Calculated properties

Q: What does SCAN give for Hf2TiVO8 in Pmm2, no. 25 (under 1.5 GPa)?
A: The magnetization M is 0.08 μ_B/atom.

Q: What does PBEsol give for AmO2 in I41/amd, no. 141?
A: The crystal density is 9.186 g/cm³, the mean nearest-neighbour distance is 2.189 Å, the a-axis lattice constant is 4.250 Å, the c-axis length is 11.01 Å and the min. NN distance for Am is 2.189 Å.
Experiment gives AmO2 (cubic, Fm-3m) a density of 11.68 g/cm³ (298 K).